formula  symmetry  case  functional  mean density of states in a window of roughly ±0.2 eV centred on E_F [states/eV per atom]
C2Hf2NZr(11-20) slab  P3m1  8.1 Å thick  r²SCAN  0.221
CaS2Y  -  (110)-cut slab, slab thickness ca. 11 Å, Miller indices {100} referred to the underlying cubic lattice  AM05  0.271
TiV5(100) slab  Cmmm  8.6 Å thick  HSE03  1.095
Sr2Ca2Mg  I4/mmm  -  GGA-PBEsol  1.155